DFT results

When a neutral missing Zr atom (v_Zr) in hexagonal ZrB₂ (space group P6/mmm) (rich limits set by the pure elements or spontaneous vacancies, ignoring other compounds) is calculated with PBEsol on r2SCAN geometries (remark: not checked against measurements; may not be converged with the cell's size), the E_f (Zr-rich) is 5.71 eV and the E_f (B-rich) is 2.47 eV.